Task: estimate the HSE06-D3(BJ)//r²SCAN+rVV10 result for the reaction AsH2C(CH3)3(g) → AsHC(CH3)3* + H* (dissociative adsorption) at two neighbouring rebonded atoms at a step's foot (bare Si and bare Si) on adsorbate-free Si(001)-2×1 with SB steps in the rebonded configuration (surface supercell of 4.73 nm²) (remark: not checked against measurements; other bonds change too; the steps were kept buckled, though a level form with spins is lower in some methods).
Answer: adsorption energy before reaction (negative if bound) -1.93 eV

Task: estimate the RPBE + transition-state theory with r²SCAN vibrations result for a rhenium-site vacancy in Al6Re (Cmcm, no. 63) (remark: the same calculation in r2SCAN missed its lab check on diffusion in compounds; a lower path may exist; may not be converged with the cell's size).
Answer: log10 of the defect's own diffusion coefficient in cm²/s at 300 °C (along b) -35.6

Q: What does CCSD(T)//ωB97X-D3(BJ) give for gaseous SiFBr3 (name: tribromofluorosilane)?
A: The vertical ionization energy is 11.04 eV and the adiabatic ionization energy is 10.68 eV.

Task: estimate the transition-state theory on r²SCAN+rVV10 result for the reaction Hf(NMe2)4 → Hf(NMe2)3* + NMe2* (Hf(NMe2)4 = tetrakis(dimethylamido)hafnium) at a full inhibitor layer of pyridine (bound by pyridine → C5H4N* + H*; 3.8 per nm²), less one molecule per cell, on bare C54-phase TiSi2(001) (1.57 nm² surface unit cell, gas-phase pressure of 10 Pa) (remark: not checked against measurements; an unconfirmed saddle; the inhibitors move aside, over an unknown barrier; the product can fall back, so it assumes a further step that takes 1 s; the slab has a lower form; with estimated vibrations).
Answer: log10 of the net rate per site in s⁻¹, ignoring competing reactions (150 °C) -31.5, log10 of the net rate per site in s⁻¹, ignoring competing reactions (250 °C) -27.1 and log10 of the net rate per site in s⁻¹, ignoring competing reactions (350 °C) -25.5

Q: What does r²SCAN ΔSCF on r²SCAN+rVV10 geometries give for a C atom (in a molecule with no bond to the surface; bonded to 3 H and C) of intact adsorbed MeCHO on amorphous SiO2 bearing 4.1 OH groups per square nanometer (areal coverage of 0.69 per square nanometer) (remark: its lab check passed, but had no case like this; one small patch, and a learned potential made the glass; the surface is metastable, as it has a lower form; at best metastable, as a reacted form is lower)?
A: The core-level C 1s binding energy (from the vacuum level of the adsorbate-free surface, calibrated to one measured line) is 291.32 eV.

Q: What does ωB97M-V without VV10//ωB97X-D3(BJ) give for gaseous SnMe2Br2 (name: dibromodimethyltin)?
A: The dipole moment is 3.46 D.

Q: What does B2GP-PLYP-D3(BJ)//ωB97X-D3(BJ) give for the Cl⁻ + InCl2(OH2)⁺ ion-pair channel of gas-phase InCl3(OH2) under electron impact (remark: not checked against measurements)?
A: The thermochemical threshold energy at 0 K is 7.55 eV.

Task: estimate the PBE0-D3(BJ)/SMD//B3LYP-D4 with 12 explicit outer waters result for aqueous complex formation ([Sn(H2O)5]^2+ + C2H3N3 = [Sn(C2H3N3)(H2O)3]^2+ + 2 H2O) (ligand, in any protonation state: 1,2,4-triazole) (remark: the same calculation in ωB97M-V/SMD missed its lab check; the method's mean absolute error on like measurements is 2.2 log units).
Answer: log10 of the binding constant at 25 °C -0.1

Task: estimate the r²SCAN-D4//PBE0-D3(BJ) result for the gas-phase reaction Rh(EtCp)(cod) + NH3 → Rh(NH2)(cod) + EtCpH (cod: 1,5-cyclooctadiene) (remark: not checked against measurements).
Answer: reaction enthalpy at 298 K 201.2 kJ/mol

Task: estimate the DFT-HSE06 result for isolated Y adatom on an unsupported InSe monolayer (remark: the same atoms are lower as another defect; such values missed their lab check).
Answer: transition level above valence band (+1/0) 1.61 eV, transition level below conduction band (+1/0) 0.65 eV, transition level relative to the vacuum level (+1/0) -4.82 eV, transition level above valence band (0/-1) 2.12 eV, transition level below conduction band (0/-1) 0.15 eV and transition level relative to the vacuum level (0/-1) -4.31 eV

Task: estimate the DD-PBE0 result for interstitial oxygen in amorphous indium gallium zinc oxide (In:Ga:Zn = 5:1:3) (at a site where it rests at charge 0 as a peroxide ion, with O bonded to Zn at 2.02 Å, Zn at 2.10 Å, In at 2.23 Å, and O bonded to Zn at 2.00 Å, In at 2.31 Å, Fermi level at the conduction band minimum, against ½O2) (remark: a learned potential made the glass; not checked against measurements, and a related check on crystals missed; one site in one model).
Answer: formation energy (charge 0) 0.68 eV and formation energy (charge -2) -1.67 eV

Q: What does PBE0-D3(BJ)//ωB97X-D3(BJ) give for the product complex of the gas-phase ligand exchange Ir(acac)(cod) + SiH2Cl2 → Ir(cod)Cl + SiH2ClOC(CH3)(CHC(CH3)(O)) (singlet; acac: acetylacetonate, cod: 1,5-cyclooctadiene) (remark: not checked against measurements)?
A: The enthalpy at 298 K relative to the separated reactants is -42.3 kJ/mol.